- ScTiIr [P31m], neutral scandium monovacancy, 27 atoms per supercell: r²SCAN density of states within about 0.4 eV of the Fermi level 1.000 states/eV per atom
- Nb$_2$Al$_3$ [C2/m], (100) facet, 6.9 Å thick film: PET-OMat-S (machine-learned potential) surface energy 1.7 J/m2
- ordered Sr$_{0.5}$Ca$_{0.5}$F [R$\bar{3}$m], (11$\bar{2}$0) facet, 12.3 Å thick film: LDA work function 1.2 eV
- SrMgH$_4$ [Cmc2$_1$], (010) facet, 6.6 Å thick film: r²SCAN surface energy 0.4 J/m2
- W2IrCo [P4/mmm]: r²SCAN+rVV10 density of states within about 0.4 eV of the Fermi level 0.515 states/eV per atom
- Sr$_3$BeN$_2$O [P4/mmm], (110) facet, 5.3 Å thick film: HISS electron affinity 1.4 eV
- Ca$_2$BiAsO$_6$ [Cmc2$_1$], titanium-on-bismuth substitution, 1 of 4 replaced: GGA-PBEsol net spin moment of the cell 1 μB, largest spin moment on one atom 0.518 μB
- HCrO$_2$ [Pc]: vdW-DF largest spin moment on one atom 2.679 μB